ordered TiSTe0.75Se0.25, atomically thin sheet by PBE (remark: doubtful: it includes the strain energy of another functional's geometry) => energy of mixing from TiSSe and TiSTe as such sheets 1.533 meV/atom